DFT results

With PET-OMat-S (machine-learned potential), we obtain for InAu3Pd in P3m1 an atomic volume of 20.3 Å³/atom.

With PW91, we obtain for Ta3Hf2C5 in R-3m a N(E) within ~0.2 eV of EF of 0.255 states/eV per atom.